First-principles data

Task: estimate the r²SCAN result for an H atom (neighbours Zn at 1.85 Å (which has 4 O), In at 1.87 Å (4 O); nearest O at 2.51 and 2.54 Å) at interstitial H (charge -1; as H on metal; nearest metals Zn at 1.8 Å, In at 1.9 Å, Ga at 2.6 Å, Ga at 3.0 Å and In at 3.0 Å) in amorphous In-Ga-Zn oxide (In:Ga:Zn = 3:2:1) (remark: such values missed their lab check, which had only other elements; a learned potential made the glass; usually not the lowest form at this charge).
Answer: quadrupole coupling C_Q of ²H 0.039 MHz and field-gradient asymmetry η 0.31

Q: What does HSE06 on r2SCAN geometries give for an H atom (neighbours Zn at 1.67 Å (which has 3 O), Zn at 1.75 Å (3 O); nearest O at 2.67 and 2.69 Å) at an O vacancy holding one H (charge +1; as H on metal; the missing O was bonded to 5 Zn; nearest metals Zn at 2.1 Å, Zn at 2.1 Å, Zn at 2.4 Å, Zn at 2.4 Å and Zn at 2.8 Å) in amorphous Ga-Zn oxide (Ga:Zn = 1:5) (remark: such values missed their lab check, which had only other elements; a learned potential made the glass)?
A: The quadrupole coupling C_Q of ²H is -0.038 MHz and the field-gradient asymmetry η is 0.75.

Task: estimate the r²SCAN result for an H atom (of a hydroxyl; nearest O at 0.992 and 1.64 Å; its O has Zn at 2.00 Å (which has 4 O), In at 2.24 Å (5 O), In at 2.52 Å (5 O)) at an O vacancy holding two H (charge +2; as one H on metal and a hydroxyl; the missing O was bonded to 3 In and 1 Zn; nearest metals In at 2.1 Å, In at 2.2 Å, Zn at 2.7 Å, In at 2.7 Å and Zn at 2.9 Å) in amorphous oxide with a metal composition of In:Ga:Zn = 3:1:1 (remark: such values missed their lab check, which had only other elements; a learned potential made the glass).
Answer: quadrupole coupling C_Q of ²H 0.209 MHz and field-gradient asymmetry η 0.01

Task: estimate the LAK on r2SCAN geometries result for an H atom (neighbours Zn at 1.62 Å (which has 3 O), Zn at 1.63 Å (3 O); nearest O at 2.63 and 2.84 Å) at an O vacancy holding one H (charge -1; as H on metal; the missing O was bonded to 3 Zn; nearest metals Zn at 1.7 Å, Zn at 1.7 Å, Zn at 2.8 Å, Zn at 3.1 Å and In at 3.1 Å) in non-crystalline In-Zn oxide of metal composition In:Zn = 1:2 (remark: such values missed their lab check, which had only other elements; a learned potential made the glass; it may ionize in a larger cell; metals trap two of the electrons, and in HSE06 such forms are almost never as stable as charge +1; includes a lasting rearrangement of the glass).
Answer: quadrupole coupling C_Q of ²H 0.060 MHz and field-gradient asymmetry η 0.81

Q: What does r²SCAN give for an H atom (of a hydroxyl; nearest O at 0.979 and 2.12 Å; its O has Ga at 2.15 Å (which has 5 O), In at 2.16 Å (5 O), In at 2.35 Å (6 O)) at interstitial H (charge +1; as a hydroxyl; nearest metals Ga at 2.5 Å, In at 2.6 Å, In at 2.9 Å, Ga at 3.1 Å and Ga at 3.2 Å) in non-crystalline In-Ga oxide of metal composition In:Ga = 1:1 (remark: such values missed their lab check, which had only other elements; a learned potential made the glass)?
A: The quadrupole coupling C_Q of ²H is 0.257 MHz and the field-gradient asymmetry η is 0.07.

Task: estimate the HSE06 on r2SCAN geometries result for an H atom (neighbours Ga at 1.61 Å (which has 3 O), Zn at 2.03 Å (4 O); nearest O at 2.51 and 2.53 Å) at an O vacancy holding one H (charge +1; as H on metal; the missing O was bonded to 2 Ga and 1 Zn; nearest metals Ga at 1.7 Å, Ga at 1.7 Å, Zn at 2.6 Å, Ga at 3.5 Å and Zn at 3.5 Å) in amorphous In-Ga-Zn oxide (In:Ga:Zn = 2:3:1) (remark: such values missed their lab check, which had only other elements; a learned potential made the glass; includes a lasting rearrangement of the glass).
Answer: quadrupole coupling C_Q of ²H 0.068 MHz and field-gradient asymmetry η 0.14

Q: What does HSE06 on r2SCAN geometries give for an H atom (neighbours Zn at 1.56 Å (which has 3 O), Zn at 1.65 Å (3 O); nearest O at 2.25 and 2.71 Å) at an O vacancy holding one H (charge -1; as H on metal; the missing O was bonded to 2 In and 1 Zn; nearest metals In at 1.8 Å, In at 1.9 Å, Zn at 2.2 Å, Ga at 3.3 Å and Zn at 3.5 Å) in InGaZnO4 (amorphous, quench rate = 3 K/ps) (remark: such values missed their lab check, which had only other elements; a learned potential made the glass; it may ionize in a larger cell; metals trap two of the electrons, and in HSE06 such forms are almost never as stable as charge +1)?
A: The quadrupole coupling C_Q of ²H is 0.073 MHz and the field-gradient asymmetry η is 0.61.

Q: What does LAK on r2SCAN geometries give for an H atom (of a hydroxyl; nearest O at 1.010 and 1.53 Å; its O has In at 2.07 Å (which has 5 O), In at 2.30 Å (6 O), In at 2.47 Å (6 O)) at interstitial H (charge +1; as a hydroxyl; nearest metals In at 2.6 Å, Zn at 2.6 Å, In at 2.6 Å, In at 2.7 Å and In at 3.2 Å) in non-crystalline In-Zn oxide of metal composition In:Zn = 1:1 (remark: such values missed their lab check, which had only other elements; a learned potential made the glass)?
A: The quadrupole coupling C_Q of ²H is 0.161 MHz and the field-gradient asymmetry η is 0.11.